- In2MnMgF6 (Fm-3m): HSE06 hybrid DFT net magnetization 0.50 Bohr magnetons per atom